First-principles data

product adduct of the vapor-phase abstraction step NbF5 + CH3 → NbF4 + CH3F, spin multiplicity 2 by PW6B95-D3(BJ)//ωB97X-D3(BJ) (remark: not checked against measurements) → enthalpy at 298 K relative to the separated reactants 2.3 kJ/mol
gas-phase dissociation TeMe(NCO)⁺ → TeMe⁺ + NCO by ωB97M-V//ωB97X-D3(BJ) (remark: not checked against measurements) → dissociation energy at 0 K 2.70 eV
bare Cu(111) slab, reaction [C8H20NSi]* + Hf(NMe2)4 → NMe2* + [C8H20NSi]Hf(NMe2)3* (Hf(NMe2)4 = tetrakis(dimethylamido)hafnium) at a full inhibitor layer of butyl(dimethylamino)dimethylsilane (bound by SiMe2(nBu)(NMe2) → SiC8H20N* + ½ H2; 1.3 per nm²), 1.48 nm² supercell, gas pressure 10 Pa by transition-state theory on rev-vdW-DF2//r2SCAN+rVV10 (remark: not checked against measurements; from a constrained structure, not a true saddle; with estimated vibrations) → log10 of the rate constant of the reaction from the adsorbed state in s⁻¹ (250 °C) -11.3
Si(110) with a monolayer of H (one on each outermost Si atom), etch step (*Si)(*SiH)2Si(OH) + H2O(g) → (*SiH)2Si(OH)2 + *SiH (H2O breaking the Si-Si back bond), simulation cell of 1.25 nm² by r2SCAN+rVV10 (remark: so low a frequency is only rough) → lower bound on the transition state's imaginary frequency 179 cm-1
the third transition state in the aqueous cleavage of the Si-Si bond of Si(OH)3-SiH3 (a cluster model of silicon) by NH3, 3 further explicit waters, etchant at 1 mol/L, associative path; at this point: H transfer by ωB97M-V/SMD//B3LYP-D4 → intrinsic atomic orbital charge on the central Si 1.91 e, intrinsic atomic orbital charge on the leaving Si -0.06 e
the reaction NbCl* + H* → Nb* + HCl* on Si-terminated NbSi2(10-12) by harmonic transition-state theory on optB88-vdW//rev-vdW-DF2 (remark: the same calculation in rev-vdW-DF2 missed its lab check on barriers; the surface itself rearranges) → log10 of the backward rate constant in s⁻¹ (300 °C, per site at unit coverages) 9.2
clean C54-TiSi2(001), MoCl5 adsorbed on a full inhibitor layer of acetylacetone (enol) (bound by Hacac → C5H7O2* + H*; 2.6 per nm²), A = 1.57 nm² per cell by rev-vdW-DF2//r2SCAN+rVV10 (remark: not checked against measurements; the adsorbed precursor is ionized, so this holds only at about one per cell; the slab has a lower form) → molecular adsorption energy (negative if bound) -1.80 eV
an O vacancy near the interface of monoclinic HfO2(001) on amorphous SiO2, 1.5 Å into the monoclinic HfO2 from interface 1, total charge +2, reaction: H in the O vacancy + H on a nearby anion → the vacancy + H2 by r2SCAN + harmonic transition-state theory (remark: one path at one site in one model; only H's modes are counted; no tunnelling; not checked against measurements) → kinetic isotope effect on the forward rate, hydrogen over deuterium (at 125 °C) 2.2, kinetic isotope effect on the forward rate, hydrogen over deuterium (at 400 °C) 1.8, kinetic isotope effect on the reverse rate, hydrogen over deuterium (at 125 °C) 1.6, kinetic isotope effect on the reverse rate, hydrogen over deuterium (at 400 °C) 1.7